Calculations on the reaction HCOOH → CHO2* + H* on a-Al2O3 (7.2 OH/nm²) (1.11 nm² cell) with r2SCAN+rVV10 (remark: one patch of a glass that a learned potential made; the slab has a lower form) yield a length of the new H-O bond in the product of 1.06 Å.
Calculations on the reaction aniline → NHPh* + H* (by N-H scission, opening one of the surface's Si-O bonds) on NH2-covered SiO2(101) in the α-cristobalite phase with an areal density of 4.9 NH2/nm² (1.63 nm² cell) with r2SCAN+rVV10 (remark: the slab has a lower form; the surface is metastable, as it has a lower form) yield a length of the new H-O bond in the product of 0.98 Å and a length of the new N-Si bond in the product of 1.75 Å.